[r²SCAN] NbInSb in Fddd: average net Bader charge per Nb atom = 0.64 e, average net Bader charge per In atom = -0.08 e, average net Bader charge per Sb atom = -0.56 e
[r²SCAN] Ca2Ir12Si7 in P-6: average net Bader charge per Ca atom = 1.41 e, average net Bader charge per Ir atom = -1.08 e, average net Bader charge per Si atom = 1.46 e
[r²SCAN] V2WRh9 in P4/mmm: average net Bader charge per V atom = 1.29 e, average net Bader charge per W atom = 1.14 e, average net Bader charge per Rh atom = -0.41 e
[r²SCAN] La3MgAl2O9 in P-3m1: average net Bader charge per La atom = 2.16 e, average net Bader charge per Mg atom = 1.75 e, average net Bader charge per Al atom = 2.59 e, average net Bader charge per O atom = -1.49 e